amorphous-phase InGaZnO4, 13 O atoms (those within 4 Å of the defect) at an O vacancy (charge +2; the missing O was bonded to 1 In and 3 Zn; nearest metals Zn at 2.0 Å, Zn at 2.1 Å, In at 2.3 Å, Zn at 2.6 Å and In at 3.2 Å) | r²SCAN (remark: not checked against measurements; a learned potential made the glass; without the cell's charged background, about 0.2 eV higher per unit of positive charge) | average defect-induced change in the initial-state O 1s binding energy of the same atoms 0.36 eV